First-principles data

Crystal & Symmetry & System & Theory & Remark & Surface energy γ [J/m^2] \\
\hline
HfSb (041) surface & Cmcm & - & r2SCAN+rVV10 & - & 1.3 \\
CaPbTe2 (114) surface & P4/mmm & - & r²SCAN & - & 0.4 \\
CuSc2Se4 (311) surface & Fd-3m & - & r2SCAN+rVV10 & - & 0.7 \\
RbPrTe4 (113) surface & P4/nbm & - & r2SCAN+rVV10 & - & 0.5 \\
EuIr2Si2 (001) surface & I4/mmm & - & r²SCAN & - & 1.4 \\
Sc2Hf2N3 (31-1) surface & C2/m & - & r²SCAN & - & 1.6 \\
CsCdIn3 (114) surface & I4mm & - & r2SCAN+rVV10 & - & 0.6 \\
Bi3ScSe6 (11-20) surface & R-3 & - & r2SCAN+rVV10 & - & 0.4 \\
Ag2SnSeS2 (100) surface & Cmc21 & - & r2SCAN+rVV10 & - & 0.3 \\
BaY2MgO5 & Pnma & (011) surface & r²SCAN & - & 1.3 \\
Sr2CaWO6 & P21/c & (001) surface & r2SCAN+rVV10 & - & 1.3 \\
LaOS (100) surface & Cmce & - & r²SCAN & may be polar & 1.8 \\